DFT results

With transition-state theory on r²SCAN+rVV10 with PBEsol's prefactor, we obtain for an Ag adatom on V(110) (remark: this method missed its lab check on barriers; the slab's magnetism may be an artefact) a k_hop per path along the easiest direction (T = 25 °C) of 1.1e+09 s⁻¹, a k_hop per path along the easiest direction (T = 100 °C) of 4.6e+09 s⁻¹, a k_hop per path along the easiest direction (T = 250 °C) of 2.3e+10 s⁻¹ and a k_hop per path along the easiest direction (T = 400 °C) of 5.5e+10 s⁻¹.

With transition-state theory on PBEsol, we obtain for a single Co adatom on Rh(110) (remark: the same calculation in r2SCAN+rVV10 missed its lab check on barriers) a k_hop per path along the easiest direction (T = 25 °C) of 20000 s⁻¹, a k_hop per path along the easiest direction (T = 100 °C) of 810000 s⁻¹, a k_hop per path along the easiest direction (T = 250 °C) of 5.6e+07 s⁻¹ and a k_hop per path along the easiest direction (T = 400 °C) of 5.9e+08 s⁻¹.